Simulation summary

Q: What does SCAN+rVV10 give for Si8Ge5CSn2 in Pm?
A: The theoretical bandgap energy is 0.0 eV.

Task: estimate the MACE-MPA-0 (machine-learned potential) result for the (10-10) surface of Zr3Co2PtAl3 in P-62m (6.0 Å film).
Answer: surface formation energy 2.0 J/m^2